Crystal; Symmetry; Functional; Mean Bader basin volume (Sr) [Å³]; Mean Bader basin volume (Au) [Å³]; Mean Bader basin volume (In) [Å³]; Mean Bader basin volume (Si) [Å³]
Sr2Au4InSi3; P-4m2; r²SCAN; 18.2; 25.5; 20.0; 17.5